Crystal  Case  Theory  Remark  Result
amorphous In-Ga oxide (In:Ga = 1:5)  Ga atom (bonded to 4 O; 3.86 Å from the defect) at an O vacancy with one H 2.9 Å away (charge -1; as H on metal; the missing O was bonded to 4 Ga; the metals nearest to the vacant site are Ga at 1.4 Å, Ga at 1.5 Å, Ga at 2.4 Å, Ga at 3.5 Å and Ga at 3.8 Å)  r2SCAN  such values missed their lab check; a learned potential made the glass; metals trap two of the electrons, and in HSE06 such forms are almost never as stable as charge +1  C_Q(⁷¹Ga) 13.5 MHz; electric field gradient asymmetry parameter 0.41
vacant oxygen site near the boundary between (001)-oriented SnO and its amorphous Al$_2$O$_3$ overlayer  within a-Al$_2$O$_3$, 0.8 Å beyond interface 2, first shell of 2 Al  HSE06+D3(BJ)  one site in one model; includes a wider rearrangement of the stack; not converged with the cell's size; a lower structure may be missing; this method missed its lab check  effective Hubbard correlation energy U of the defect at charge +1 -0.71 eV
a shorted capacitor of polar (Pca21) Hf0.5Zr0.5O2 (001) between Mo(110) electrodes  8 cation planes thick, ordered alloy, bcc Mo strained to fit the film, abrupt single-domain model, polarization counted from cubic fluorite, with V in place of all the outermost cations and 1/2 O added for each outermost cation at its top interface, polarized toward the top interface, planes counted from the interface that the polarization points away from  r2SCAN+rVV10  not checked against measurements  average cation charge from Bader analysis in cation layer 1 2.46 e; average cation charge from Bader analysis in cation layer 2 2.67 e; average cation charge from Bader analysis in cation layer 3 2.67 e; average cation charge from Bader analysis in cation layer 4 2.67 e; average cation charge from Bader analysis in cation layer 5 2.67 e; average cation charge from Bader analysis in cation layer 6 2.67 e
Ga-Zn-O in the amorphous phase (Ga:Zn at. ratio 2:1)  O atom (bonded to 3 Ga; to 2 Ga and 1 Zn without the defect; 3.67 Å from the defect) at an O vacancy holding one H (charge -1; as H on metal; the missing O was bonded to 2 Ga and 2 Zn; nearest metals Ga at 1.8 Å, Zn at 2.1 Å, Zn at 2.1 Å, Ga at 2.4 Å and Ga at 3.3 Å)  r2SCAN  such values missed their lab check; a learned potential made the glass; metals trap two of the electrons; includes a lasting rearrangement of the glass  ¹⁷O QCC (C_Q) -3.52 MHz; electric field gradient asymmetry parameter 0.76